- ZnCd2HgSe4 (Cm): DFT (PBEsol) theoretical VBM–CBM gap 0.2 eV